{"formula": "amorphous SiO2 with 4.1×10¹⁴ OH/cm²", "case": "reaction O-[C6H12BO2]* + MoO2Cl2 → O-MoOCl2(O[C6H12BO2])* at a full inhibitor layer of pinacolborane (bound by HBpin + H* → BC6H12O2* + H2; 2.8 per nm²), 1.45 nm² supercell", "xc": "HSE06-D3(BJ)//r2SCAN+rVV10", "remark": "not checked against measurements; an unconfirmed saddle; one patch of a glass that a learned potential made; the reference layer relaxed to a lower form; the slab has a lower form", "transition-state level, with the zero of energy at the separated reactants [eV]": 0.60, "transition-state energy relative to the adsorbed state [eV]": 1.14}